First-principles data

We ran rev-vdW-DF2 on adsorbed CH3C(CH2)CH2 on Al/Rh-terminated RhAl(110) and found that its shortest interfacial C–Rh bond, adsorbate C to surface Rh is 2.20 angstrom and its d_max(C-C) within the adsorbate is 1.51 angstrom.

When the etch step (*Si)2SiF2 + HF(g) → (*Si)SiF3 + *SiH (HF breaking the Si-Si back bond; once the site has reacted with 1 F2) on (111) surface of silicon with one F atop every top-layer Si atom (A = 1.15 nm² per surface cell) is calculated with transition-state theory on r2SCAN+rVV10 (remark: this method missed its lab check on barriers; an adsorbed atom starts beneath the surface), the log10 of the rate of passing over the activation barrier in s⁻¹ per available site, gas reactant at 1 Torr, 25 °C is -12.9, the log10 of the rate of passing over the activation barrier in s⁻¹ per available site, gas reactant at 1 Torr, 250 °C is -6.3, the log10 of the rate of passing over the activation barrier in s⁻¹ per available site, gas reactant at 1 Torr, 600 °C is -2.6, the log10 of the rate constant (s⁻¹) from the adsorbed state at 25 °C is -6.7 and the log10 of the rate constant (s⁻¹) from the adsorbed state at 250 °C is 1.2.

When polar Pca2₁ ZrO2 containing Bi on 18.8% of cation sites together with compensating O-site vacancies on 4.69% of O sites (zero external stress, one Zr26Bi6O61 SQS supercell, one domain, index 1 for the long axis and 3 for the polar axis, pointing along P relative to fluorite) is calculated with DFT (LDA) (remark: not checked against measurements; a more distorted form of the stress-free polar phase is lower; uncertain, as one strain is very soft), the piezoelectric strain constant d33 is -1.6 pm/V, the piezoelectric strain constant d31 is -2.5 pm/V, the piezoelectric strain constant d32 is -5.6 pm/V, the piezoelectric strain constant d15 is -7.5 pm/V and the piezoelectric strain constant d24 is 8.9 pm/V.

We ran r2SCAN molecular dynamics on the Si knock-on in Si3N4 (β-Si3N4 type, site 4-fold coordinated by N, 182-atom simulation cell at 0 K, initial velocity tilted ≈3° from [10-10] and 51° from head-on with a bonded atom, Si lying 2.8 Å along the initial line of flight and 1.1 Å off it) (remark: not checked against measurements; from the kinematics of one head-on collision with a free atom) and found that its minimum incident Xe ion energy to transfer the threshold displacement energy (any surviving defect) is 58.9 eV and its threshold electron energy for any lasting knock-on damage is 331 keV.

We ran r2SCAN-D4//ωB97X-D3(BJ) on the gas-phase ligand exchange Cu(iPr-amd) + Al(CH3)2Cl → CuCl + Al(iPr-amd)(CH3)2 (iPr-amd: N,N'-diisopropylacetamidinate) (remark: not checked against measurements) and found that its singlet TS enthalpy at 298 K with respect to the isolated reactants (step 2 of 2) is -236.0 kJ/mol.

We ran DFT-PBEsol on Hf_Ge in zincblende GeSi (ordered configuration, neutral defect, Hf displaced from the lattice site on relaxation) (remark: from a small supercell, whose images affect the defect strongly) and found that its interatomic distance from Hf to each of its 3 nearest Si among the neighbours of Hf and of its original site is 2.52 angstrom, its k_stretch(Hf–Si) for the 3 nearest Si neighbouring Hf or its starting site is 9.8 eV/Å², its hafnium–silicon separation for the 4th closest Si in the combined coordination environment of Hf and its unrelaxed site is 2.81 angstrom, its longitudinal spring constant between hafnium and its 4th nearest silicon atom among the neighbors of its relaxed and initial positions is 3.2 eV/Å², its interatomic distance from Hf to each of its 3 nearest Ge among the neighbours of Hf and of its original site is 3.16 angstrom and its k_stretch(Hf–Ge) for the 3 nearest Ge neighbouring Hf or its starting site is 0.9 eV/Å².

When the gas-phase reaction B(iBu)3 → BH(iBu)2 + Me2C=CH2 is calculated with PBE0-D3(BJ) (remark: not checked against measurements), the heat of reaction at 298 K (ΔH, negative if exothermic) is 123.0 kJ/mol and the entropy change of the reaction at 298 K and 1 bar is 194 J/(mol K).

We ran DD-PBE0 on H interstitial in amorphous In-Zn-O (In:Zn = 1:5) (N = 150 atoms, sample 4, EF − E_CBM = 0, with respect to ½H2) (remark: a learned potential made the glass; not checked against measurements; includes a lasting rearrangement of the glass) and found that its formation energy E_f at the most favorable site for OH with two neighboring trapped electrons at charge -1 is 0.13 eV.